D022 Al3V(112) with a flat, clean surface, 1×1 lateral periodicity by r2SCAN meta-GGA (remark: not checked against measurements) => electron band-switching probability on reflection 0.08
gaseous Ta(OMe)3, name: trimethoxotantalum by binary-encounter-Bethe (BEB) theory on Hartree-Fock orbitals with an ωB97M-V threshold (remark: not checked against measurements; Hartree-Fock's electronic state may differ from DFT's) => electron-impact TICS at 8 eV 1.09 Å², electron-impact TICS at 10 eV 1.98 Å², electron-impact TICS at 12 eV 2.66 Å², electron-impact TICS at 15 eV 4.32 Å², electron-impact TICS at 20 eV 7.53 Å², electron-impact TICS at 30 eV 12.8 Å²
the gas-phase dissociative electron attachment e⁻ + NbO(NH2)2 → NbO(NH2)⁻ + NH2 by r2SCAN-D4//ωB97X-D3(BJ) (remark: not checked against measurements; a ground state's spin is unsure) => thermochemical reaction threshold ΔE(0 K) 3.43 eV
orthorhombic Ta3N5, Ru at an interstitial site by HSE06 hybrid DFT (remark: a lower state may be missing; a charge may not be stable; a further charge may be stable; this method missed its lab check) => maximum stable charge state 5 e